DFT results

| Formula | Space group | System | Method | Remark | Result |
|---|---|---|---|---|---|
| the reaction CH3N(C)CHCO* → CH3N(C)CH* + CO* on Co(0001) | - | - | harmonic transition-state theory on RPBE//rev-vdW-DF2 | - | log10 of the forward rate constant in s⁻¹ (200 °C) 5.9; log10 of the forward rate constant in s⁻¹ (300 °C) 7.2; log10 of the forward rate constant in s⁻¹ (400 °C) 8.1; log10 of the backward rate constant in s⁻¹ (300 °C, per site at unit coverages) 5.5 |
| clean c-TaN(100) with a distorted structure | - | N atom (bonded to 3 H, and to Ta of the surface) of intact adsorbed NH3, coverage 0.65 per nm² | RPBE ΔSCF on r²SCAN+rVV10 geometries | not checked against measurements; the thin slab distorts; the surface is metastable, as it has a lower form; the slab is probably too thin, so it may be 0.4 eV off | core-level N 1s binding-energy shift (relative to N bonded to 3 H in gaseous NH3, after adding the adsorbate-free surface's work function) -1.35 eV |
| β-Si3N4 | P63/m | Si on N's site next to Ti on Si's site, in its lowest form at each charge | HSE06 | not checked against measurements | change in formation energy at a hydrostatic volume change of -1.5% (charge +1, Fermi level at the valence band top) 427 meV; change in formation energy at a hydrostatic volume change of +1.5% (charge +1, Fermi level at the valence band top) -429 meV; change in formation energy at +2% biaxial strain in the (001) plane (charge +1, Fermi level at the valence band top) -1282 meV; change in formation energy at -1% strain under uniaxial stress along [100] in the most favourable orientation (charge +1, Fermi level at the valence band top) 74 meV; change in formation energy at +1% strain under uniaxial stress along [100] in the most favourable orientation (charge +1, Fermi level at the valence band top) -310 meV |
| amorphous In-Ga oxide (In:Ga = 3:1) | - | O atom (of a hydroxyl; neighbours Ga at 2.11 Å (which has 6 O), In at 2.27 Å (6 O), In at 2.57 Å (6 O); H at 0.974 Å; 0.97 Å from the defect) at interstitial H (charge +1; as a hydroxyl; nearest metals Ga at 2.4 Å, In at 2.6 Å, In at 2.7 Å, In at 2.8 Å and In at 3.1 Å) | LAK ΔSCF on r²SCAN geometries | a learned potential made the glass; without the cell's charged background, about 0.2 eV higher per unit of positive charge | core-level O 1s binding-energy shift (relative to its element's mean in the defect-free film) 1.28 eV |
| quartz (SiO2) | P3221 | N(O)-Na(i), charge -1, spin 1/2, about C1 symmetry, nucleus: O with 2 Si at 1.60 to 1.66 Å, 1.66 Å from the atom with the most spin | HSE06 | this charge is never the stable one | isotropic ¹⁷O hyperfine coupling a -30.8 MHz; axial ¹⁷O hyperfine coupling b (A∥ = a + 2b) -4.15 MHz; quadrupole coupling eQVzz/h of ¹⁷O -5.42 MHz; field-gradient asymmetry η 0.42; net spin on the atom (in its Voronoi cell) 0.032 electrons; net s spin on the atom (in its PAW sphere) 0.003 electrons |
| reaction Mo(PhEt)2(g) + 8 HCOOH(g) → Mo(s) + PhEt(g) + 16 CO(g) + 13 H2(g) | - | PhEt: ethylbenzene | ωB97M-V with measured sublimation enthalpies | this method missed its lab check | reaction enthalpy at 298 K 11.61 eV |
| 4H-SiC | P63mc | silicon-site vanadium, 4H polytype, charge +1, on the Si site with 4 C at 1.89 to 1.90 Å, atom: C with 1 V at 1.91 Å and 3 Si at 1.91 Å, 1.9 Å from the defect | r²SCAN | - | Bader charge of C (ground state) -2.31 e; change in the Bader charge of C (from the perfect crystal) 0.42 e |
| a free-standing (010) film of 6 cation layers cut from brookite (Pbca) TiO2 | - | indexed on a 9.2 × 5.4 × 5.1 Å cell, with 5 H2O taken up on each face per 47 Å² cell | r²SCAN+rVV10 | not checked against measurements | mean bond length of OH bound to 2 cations (at the surface) 2.01 Å; mean Bader charge of OH bound to 2 cations (at the surface) -0.61 e; mean Bader charge of H2O bound to no cations (at the surface) 0.02 e; mean bond length of H2O bound to 1 cation (at the surface) 2.12 Å; mean Bader charge of H2O bound to 1 cation (at the surface) 0.01 e |
| interfacial diffusion of N at the Cu(111)/Ti(0001) coincidence interface | - | matched at 4:3 surface cells, rotated by 30°, Ti strained by -0.6% and -0.6% | RPBE | the same calculation in r2SCAN missed its lab check; an idealized interface; the defect probably lies lower away from the interface | energy of the interstitial N above the most stable state of N there 0.00 eV |
| cubic ZnTe | - | Ag(i), with the pure elements as reservoirs | r²SCAN+rVV10 with HSE06 band edges | a lower state may be missing; not checked against measurements | formation energy with Fermi level in mid gap 1.47 eV; most stable charge with Fermi level in mid gap 1 e |
| transition state for the gas-phase protolysis reaction RhCl3 + CH3SH → Rh(CH3S)Cl2 + HCl | - | triplet path | ωB97X-D3(BJ) | - | magnitude of the imaginary frequency 268 cm-1; total Hirshfeld charge on the first reactant's atoms -0.14 e; net spin population on the first reactant's atoms 2.03 |
| amorphous Ta3N5 | - | reaction Ta-N + CH3OH → Ta-OCH3 + H-N of one molecule with one Ta-N bond, lowest found in a search over such bonds | r²SCAN+rVV10 | barely checked against measurements; a learned potential made the glass; probably about 0.2 eV too low, to judge by coupled cluster on molecules; the search is unsure in glasses with a metal; the molecule may have easier ways to react; the attacked bond doesn't fully break | transition-state energy (relative to the free gas and the empty glass) 1.06 eV |
| amorphous InGaZnO4 slab bearing 6.9 OH per square nanometer of surface | - | band of the umbrella of CH3 bonded to Sn (3 modes per cell) at the reacting site before the step O-SnMe3* + H2O → O-SnMe2(OH)* + CH4 (earlier: SnMe4 binds at O-H and loses Me as CH4), 1.2 nm² cell | PBEsol | not checked against measurements; one small patch, and a learned potential made the glass | infrared intensity (per cell, field normal to the surface) 4.0 km/mol |
| monoclinic HfO2 | - | Lu(Hf)-W(Hf), charge 0, spin 1/2, about C1 symmetry, nucleus: O with 1 W at 1.92 Å, 1 Hf at 2.10 Å and 1 Lu at 2.32 Å, 1.92 Å from the atom with the most spin | PBEsol on HSE06 geometries | - | isotropic ¹⁷O hyperfine coupling a 1.92 MHz; axial ¹⁷O hyperfine coupling b (A∥ = a + 2b) -6.65 MHz; quadrupole coupling eQVzz/h of ¹⁷O -2.54 MHz; net spin on the atom (in its Voronoi cell) 0.045 electrons |
| SiO2 model cluster Si(OH)2F-OSiH3 at the first transition state of its silicon–oxygen bond cleavage by HF in aqueous medium | - | 6 further explicit waters, etchant at 1 mol/L, associative path; at this point: Si-F forms | B3LYP-D4/C-PCM | - | Si-O distance (bond to the leaving group) 1.633 Å; magnitude of the imaginary frequency 160 cm-1; Si-F distance (forming bond) 2.201 Å; angle between the forming bond and the bond to the leaving group 83 degrees |
| SiH2Cl2* dissociating to SiHCl2* + H* on Co/Si-terminated CoSi(100) at 2.6 acac/nm² | - | 1.56 nm² cell, acac: acetylacetonate | optB88-vdW//rev-vdW-DF2 | not checked against measurements; it may split as it lands | reaction energy (each species adsorbed separately) -0.70 eV |
| antipolar orthorhombic (Pbca) Hf0.5Zr0.5O2 doped with 3.12 cat.% Ba, charge-compensated by oxygen vacancies on 1.56% of the O sites | - | clamped to the polar phase's (111) plane at +3% biaxial strain, in its own lowest orientation, one quasi-random Zr16Hf15BaO63 cell | r²SCAN+rVV10 | not checked against measurements | shortest edge of the pseudocubic cell 5.106 Å; middle edge of the pseudocubic cell 5.155 Å; longest edge of the pseudocubic cell 5.329 Å |
| second transition state in the aqueous cleavage of the Hf-O bond of Hf(OSiH3)2(OH)-OSiH3 (a cluster model of a silicate of Hf) by F⁻ | - | 3 further explicit waters, etchant at 1 mol/L, a path on which the metal first binds the new group; at this point: 2 H transfers | ωB97M-V/SMD//B3LYP-D4 | - | Hf-O Wiberg bond order (bond to the leaving group) 0.38; intrinsic atomic orbital charge on the central Hf 1.70 e; intrinsic atomic orbital charge on the leaving O -0.92 e |
| Si(111), with one OH on each top Si atom | - | In atom (in C2H6In; bonded to 2 C, and to O of the surface) of reacted InMe3 (split into C2H7InO (with OH from the slab, with no bond to the surface) and CH3 (on Si)), coverage 0.87 per nm² | r²SCAN on r²SCAN+rVV10 geometries | an idealized termination; other products may be lower; less sure, as electrons probably drifted into a level that the hole pulls down | Bader charge of In (with the core hole, counting its charge) 1.70 e; adsorbate's gain of Bader electrons with the core hole (which overstates the charge transfer) 0.26 |
| product complex of the gas-phase abstraction Al(CH3CH(CH3)O)(CH3)2 + O → Al(CH3CH(CH2)O)(CH3)2 + OH | - | triplet | PBE0-D3(BJ)//ωB97X-D3(BJ) | not checked against measurements | enthalpy at 298 K relative to the separated reactants -222.4 kJ/mol |
| gas-phase dissociative ionization e⁻ + Sc(OEt)3 → Sc(OEt)2⁺ + OEt + 2 e⁻ | - | - | PBE0-D3(BJ)//ωB97X-D3(BJ) | not checked against measurements; a structure keeps a stray imaginary mode | thermochemical threshold energy at 0 K 10.23 eV |
| CoSi2 | Fm-3m | randomly placed Ag atoms on Co sites, 12.1 per 100 lattice sites, or 36% of the Co sites | PBEsol | - | density 5.19 g/cm³; volume change from the perfect crystal with as many sites (uncertain by 0.5 points or more) 13.2 % |
| amorphous In-Ga-Zn-O (In:Ga:Zn = 1:3:6) | - | Zn atom (bonded to 4 O; 3.88 Å from the defect) at an O vacancy holding one H (charge +1; as H on metal; the missing O was bonded to 4 Zn; nearest metals Zn at 1.8 Å, Zn at 2.1 Å, Zn at 2.7 Å, Zn at 2.8 Å and Ga at 3.5 Å) | r²SCAN | such values missed their lab check; a learned potential made the glass | quadrupole coupling C_Q of ⁶⁷Zn 17.1 MHz; field-gradient asymmetry η 0.64 |
| GaAl3P4 | P-43m | Co(Ga), an ordered alloy | HSE06 | less sure for a partly filled d or f shell; a charge may not be stable; this method missed its lab check | transition level above valence band (+1/0) 0.05 eV; transition level below conduction band (+1/0) 2.26 eV |
| the reaction CH3CH2I* → CH3CHI* + H* on Ru(0001) precovered with 9.8 O per nm² | - | 1.02 nm² cell | harmonic transition-state theory on RPBE//rev-vdW-DF2 | the layer rearranges into a higher form than its reference, and a lower one may exist | log10 of the forward rate constant in s⁻¹ (200 °C) -5.6; log10 of the forward rate constant in s⁻¹ (300 °C) -2.5; log10 of the forward rate constant in s⁻¹ (400 °C) -0.3; log10 of the backward rate constant in s⁻¹ (300 °C, per site at unit coverages) 6.9 |
| hydroxylated β-Ga2O3(010) with 5.8 terminal and 5.8 bridging OH/nm² | - | reaction O-GaMe2* + O → O-GaOMe* + Me (ligand's substitution by a radical; following O-H* + GaMe3 → O-GaMe2* + CH4; the grafted Ga is bonded to one O and one OH of the surface), 1.37 nm² cell | transition-state theory on r²SCAN+rVV10 | not checked against measurements; a lower path may exist | log10 of the rate constant of crossing the barrier in s⁻¹ (from the adsorbed state, 100 °C) 7.8; log10 of the rate constant of crossing the barrier in s⁻¹ (from the adsorbed state, 200 °C) 8.9; log10 of the rate constant of crossing the barrier in s⁻¹ (from the adsorbed state, 300 °C) 9.6; log10 of the rate constant of crossing the barrier in s⁻¹ (from the adsorbed state, 400 °C) 10.1 |
| reaction MoO2* → MoO* + O* on Si-terminated Mo3Si(110) precovered with 11.8 O per nm² | - | 1.35 nm² cell | harmonic transition-state theory on rev-vdW-DF2 | this method missed its lab check on clean surfaces' barriers; the surface itself rearranges; the layer rearranges into a higher form than its reference, and a lower one may exist; the layer has a lower arrangement that the search missed | log10 of the forward rate constant in s⁻¹ (200 °C) -1.5; log10 of the forward rate constant in s⁻¹ (300 °C) 1.0; log10 of the forward rate constant in s⁻¹ (400 °C) 2.8 |
| amorphous Ir45Ta55 with one added Be atom | - | relaxed from the largest voids, mean over sites | r²SCAN | a learned potential made the glass | magnetic moment of Be (at rest) 0 μB; distance from Be to its nearest atom (at rest) 2.27 Å |
| the first transition state in the aqueous cleavage of the Si-O bond of Si(OSiH3)F2-OSiH3 (a cluster model of SiO2) by HF2⁻ | - | 2 further explicit waters, etchant at 1 mol/L, associative path; at this point: Si-F forms | B3LYP-D4/C-PCM | - | Si-O distance (bond to the leaving group) 1.613 Å; magnitude of the imaginary frequency 150 cm-1; Si-F distance (forming bond) 2.239 Å; angle between the forming bond and the bond to the leaving group 82 degrees |
| In-Ga-O in the amorphous phase (In:Ga at. ratio 1:1) | - | O atom (bonded to 1 In and 2 Ga; 2.31 Å from the defect) at an O vacancy (charge 0; the missing O was bonded to 2 In and 2 Ga; nearest metals Ga at 1.3 Å, In at 1.9 Å, In at 2.2 Å, Ga at 2.6 Å and Ga at 3.6 Å) | r²SCAN | such values missed their lab check; a learned potential made the glass | quadrupole coupling C_Q of ¹⁷O 5.46 MHz; field-gradient asymmetry η 0.16 |
| elementary step cyclo[CH(SiI3)CHCHCHCH]* → cyclo[CH(SiI2)CHCHCHCH]* + I* on NiSi(010) with mixed Ni/Si termination (lattice setting b < a < c) | - | - | harmonic transition-state theory on optB88-vdW//rev-vdW-DF2 | the same calculation in rev-vdW-DF2 missed its lab check on barriers; a bond is so stretched that an adsorbate may be little more than its pieces | log10 of the backward rate constant in s⁻¹ (300 °C, per site at unit coverages) -3.5 |
| cubic BAs | F-43m | H(i), charge -1, C3v symmetry | RPBE at r²SCAN's lattice | - | bond length H-B (at the defect, 64-site cell, one k-point) 1.224 Å |